At the HSE06 level, the (110) surface of Ti3Pd2 (P4/mmm) (6.0 Å film) shows a theoretical VBM–CBM gap of 0.00 eV.

According to LDA, TaSn3S6Se2 (Pm, no. 6) has a theoretical VBM–CBM gap of 0.00 eV.

At the r²SCAN level, a (110) slab of Ca2HgSn (Fm-3m, no. 225) (13.3 Å thin film) shows a theoretical VBM–CBM gap of 0.00 eV.

At the LDA+U level, PuOF (P4/nmm, no. 129) shows a theoretical VBM–CBM gap of 1.54 eV.

As measured, CdSe (P63mc) has a band gap of 1.7 eV (300 K). According to HSE06, CdSe (Pmmn) has a theoretical VBM–CBM gap of 1.55 eV.

At the PBEsol level, Ni2Cu3AlIn4 (Cm, no. 8) shows a theoretical VBM–CBM gap of 0.00 eV.

According to HSE06, a (11-20) slab of Ta2NbWC2 (P3m1, no. 156) (4.6 Å thin film) has a theoretical VBM–CBM gap of 0.00 eV.

At the PBEsol level, a (101) slab of TiTa4W5 (P4/mmm, no. 123) (9.4 Å thin film) shows a theoretical VBM–CBM gap of 0.00 eV.

Experimentally, BaTiO3 (tetragonal, P4mm) has a band gap of 3.2 eV (approximate). At the HSE06 level, rhombohedral BaTiO3 shows a theoretical VBM–CBM gap of 4.11 eV.

According to vdW-DF3-opt2, ordered In0.8Ga0.2P0.6Sb0.4 (Imm2, no. 44) has a theoretical VBM–CBM gap of 0.00 eV.

At the HSEsol level, a (100) slab of Pt3Si (Pnma, no. 62) (11.0 Å thin film) shows a theoretical VBM–CBM gap of 0.00 eV.

According to PBEsol0, ordered LiAlSe0.5S1.5 (C2, no. 5) has a theoretical VBM–CBM gap of 4.93 eV.

According to r²SCAN, a (100) slab of Hf2TaMoSi2 (Pmn21, no. 31) (5.3 Å thin film) has a theoretical VBM–CBM gap of 0.00 eV.

According to HSE06, ordered Mg0.25Zn0.75Se0.75Te0.25 (P3m1, no. 156) has a theoretical VBM–CBM gap of 1.51 eV.

According to HISS, a (110) slab of Sc4WRu5 (P4/mmm, no. 123) (6.6 Å thin film) has a theoretical VBM–CBM gap of 0.00 eV.

According to HSE06, a (10-10) slab of Y4Ag2ZnAl (R-3m, no. 166) (5.8 Å thin film) has a theoretical VBM–CBM gap of 0.00 eV.